DFT results

| compound | space group | case | theory | remark | result | experiment |
|---|---|---|---|---|---|---|
| CrMnPd6 | P4/mmm, No. 123 | Cr-site Co (Co_Cr), 1 in 4 | r2SCAN meta-GGA | - | lattice constant a 3.889 Å; lattice constant c 7.793 Å; mean distance from the doped site to its 12 nearest neighbours 2.728 Å; change in volume per atom -0.394 % | - |
| MnAu8Cu2 | C2/m, No. 12 | - | DFT (PBEsol) | - | lattice constant a 14.17 Å; lattice constant b 4.037 Å; lattice constant c 6.383 Å; density 16.80 g/cm³; mean distance to the nearest neighbour 2.713 Å; β of the conventional cell 107.8 ° | - |
| Ruddlesden-Popper Sr3Fe2O6 | - | - | r2SCAN meta-GGA | not the ground state | lattice constant a 3.902 Å; lattice constant c 19.95 Å | - |
| melanothallite (Cu2OCl2) | - | O-site N (N_O), 1 in 6 | r2SCAN meta-GGA | - | lattice constant a 7.753 Å; lattice constant b 9.457 Å; lattice constant c 9.728 Å; mean distance from the doped site to its 4 nearest neighbours 1.929 Å; change in volume per atom 0.325 % | - |
| ZrGa2Al | I-4m2, No. 119 | - | r2SCAN meta-GGA | - | lattice constant a 3.887 Å; lattice constant c 9.139 Å | - |
| LaRhPd2Al4 | R-3m | - | r2SCAN meta-GGA | - | lattice constant a 4.241 Å; lattice constant c 27.75 Å | - |
| Hf3CrCo8 | R3m, No. 160 | - | r2SCAN meta-GGA | - | lattice constant a 4.828 Å; lattice constant c 23.69 Å | - |
| Ti2NiAs | P-1, No. 2 | As-site Pb (Pb_As), 1 in 8 | r2SCAN meta-GGA | - | lattice constant a 3.611 Å; lattice constant b 5.049 Å; lattice constant c 7.091 Å; mean distance from the doped site to its 9 nearest neighbours 2.752 Å; change in volume per atom 2.179 % | - |
| ZnN6 | C2, No. 5 | Zn-site Cl (Cl_Zn), 25% Cl | r2SCAN meta-GGA | - | lattice constant a 11.53 Å; lattice constant b 5.659 Å; lattice constant c 7.169 Å; change in volume per atom 5.887 % | - |
| Cs2MnCl6 | Fm-3m, No. 225 | - | r2SCAN meta-GGA | - | lattice constant a 10.28 Å | a = 10.17 Å (K2PtCl6 type, X-ray powder diffraction) |
| MgAg6Al | P4/mmm, No. 123 | Al-site Hg (Hg_Al), 1 in 4 | r2SCAN meta-GGA | - | lattice constant a 5.782 Å; lattice constant c 4.129 Å; mean distance from the doped site to its 12 nearest neighbours 2.949 Å; change in volume per atom 1.258 % | - |
| Ga3Al3N5P | Cm | O substituting for N (site 1 of 5), 1 in 15 | r2SCAN meta-GGA | - | lattice constant a 12.21 Å; lattice constant b 3.265 Å; lattice constant c 7.731 Å; mean distance from the doped site to its 4 nearest neighbours 2.088 Å; change in volume per atom 1.191 % | - |